DFT results

According to PBEsol, a (100) thin film of Fr2 I4 Sn1 (thickness t ≈ 12 Å (ordered-cell indices), Cl substitution at the outermost I sites) has a computed energy band gap of 1.56 eV. At the HSE06 level, the (100) surface plane of Nb1 Se4 in P4/mcc, tetragonal (slab thickness = 5.9 Å) (remark: doubtful) shows a computed energy band gap of 0.25 eV. According to HSE06, the (010) surface plane of Ag5 Ba3 in Cmcm, orthorhombic (slab thickness = 11.6 Å) has a computed energy band gap of 0.00 eV. According to HSE06, a (100) thin film of Ge1 Ru2 Ta1 (thickness t ≈ 8 Å (ordered-cell indices), Fe substitution at the outermost Ru sites) has a computed energy band gap of 0.00 eV.